Compound & Symmetry & Case & Functional & net magnetic moment μ [μB per atom] \\
\hline
cubic Co4FePt & F-43m, no. 216 & - & r²SCAN & 1.83 \\
cubic Co7Mn & Fm-3m, no. 225 & under 3 GPa pressure & r²SCAN & 1.97 \\
tetragonal CrMoO8Sm2 & I-4m2, no. 119 & - & HISS & 1.00 \\
tetragonal CoIr & I4_1/amd, no. 141 & - & OFR2 & 0.48 \\